First-principles data

[rev-vdW-DF2] unmodified GaN (101̄0) surface, ordered monolayer of the phosphonic acid C6H7O3P (R-PO(OH)2 → RPO3H* + H*, R = phenyl, H* on a surface anion), Γ = 2.43 molecules nm⁻², 2/cell (remark: this kind of calculation missed its lab check; such tilts were far too large; protons moved, so the layer isn't quite the equation's product): mean polar angle of the tail axes w.r.t. the surface normal = 29 °